| Compound | Space group | Case | Theory | Remark | Result |
|---|---|---|---|---|---|
| clean (001)-oriented monoclinic HfO2 surface | - | O atom (bonded to C and Si, and to 2 Hf of the surface) of intact adsorbed Si(OEt)4, coverage 0.95 per nm² | r2SCAN on r2SCAN+rVV10 geometries | the surface is metastable, as it has a lower form; partly dissociated, with a bond stretched by over 18%; at best metastable, as a reacted form is lower | atoms-in-molecules (AIM) charge on O in the ground state -1.31 e; QTAIM charge of O in the presence of the core hole, including the hole's charge -0.79 e; gain in QTAIM electron population of the adsorbate due to the core hole (exaggerates the charge transfer) 0.20 |
| amorphous Ga2O3 | - | one triplet O2 molecule, at one cell's bottleneck, in a ring of 5 Ga and 5 O atoms, centred 1.44 Å from the nearest atom of the undisturbed glass, closest contact O to Ga 2.17 Å | rev-vdW-DF2 on r2SCAN+rVV10 geometries | not checked against measurements; a learned potential made the glass; bonds of the glass change; the search can miss sites where the gas takes an electron or reacts; the gas is partly an ion, which semilocal DFT favours | activation energy of permeability (peak of the lowest-barrier path across the glass, gas-phase reference) 3.09 eV; diffusion barrier (highest point on the lowest-barrier path through the glass, relative to the lowest-energy site) 2.30 eV |
| 3C-SiC crystal (F-43m) with 1.5×10²¹ manganese atoms per cubic centimeter incorporated on 3.12% of its silicon sites | - | periodic array of neutral dopants, at the undoped r2SCAN lattice, no spin-orbit coupling | r2SCAN meta-GGA | not checked against measurements | E_V(doped) − E_V(undoped) with the host cores aligned -0.150 eV; spectral weight retained by the valence band edge 82 %; proportion of the VBM wavefunction residing on Mn 3.2 %; spin splitting at the top of the valence band (E_minority − E_majority) 0.065 eV |
| w-Al0.67Sc0.33N(0001) capacitor (Pt(111) electrodes, shorted, V = 0) | - | 8 cation planes thick, ordered alloy with zigzag chains of the rarer cation, fcc Pt strained to fit the film, abrupt single-domain model, with Al in place of the metal of the electrode's first plane at its top interface, polarized toward the top interface, planes counted from the interface that the polarization points away from | r2SCAN+rVV10 | not checked against measurements; an electrode reconstructed | avg. cation Bader charge, cation plane no. 1 2.23 e; avg. cation Bader charge, cation plane no. 2 2.23 e; avg. cation Bader charge, cation plane no. 3 2.23 e; avg. cation Bader charge, cation plane no. 4 2.23 e; avg. cation Bader charge, cation plane no. 5 2.23 e; avg. cation Bader charge, cation plane no. 6 2.23 e |
| cyclo[C(CH3)(NCH3)N(CH3)Si](ads) on Co(0001) | - | - | optB88-vdW//rev-vdW-DF2 | the same calculation in rev-vdW-DF2 missed its lab check | ΔE_form (ref. CH4(g), NH3(g), SiH4(g), H2(g)) 3.06 eV |
| AlSb | F-43m, #216 | interstitial H, charge +1, no free-carrier scattering, 1e20 defects/cm³ | r2SCAN + T-matrix and Boltzmann transport | this method missed its lab check on dopants that give free carriers; the defect's scattering is probably a little low; rough, as an atom is too loosely held to be harmonic | κ_L (300 K, boundary MFP 20 nm) 5.11 W/mK; κ_L (300 K, boundary MFP 100 nm) 12.3 W/mK; κ_L (300 K, boundary MFP 1000 nm) 25.2 W/mK |
| reaction Co(iPr-amd)2(g) + Si2Cl6(g) → CoSi2(s) + 6 C2H4(g) + 4 HCN(g) + 6 HCl(g) | - | iPr-amd: N,N'-diisopropylacetamidinate | ωB97M-V with measured sublimation enthalpies and rev-vdW-DF2's formation energy of the solid | this method missed its lab check | heat of reaction at 298 K (ΔH) 13.46 eV |
| perovskite SrZrO3 with 1 Ca substituting for Zr and 1 O vacancy per 8 formula units | - | lowest arrangement found, stress-free, space group P1, pseudocubic axes a ≤ b ≤ c, single domain at 0 K and fixed strain | r2SCAN+rVV10 with PBEsol's Born charges and ε∞ | this method missed its lab check; the cell is polar, so this may be a frozen ferroelectric's response | minimum eigenvalue of the total (electronic + ionic) dielectric tensor 28.9; intermediate principal static relative permittivity 33.4; static relative permittivity ε_r (maximum principal value) 41.9 |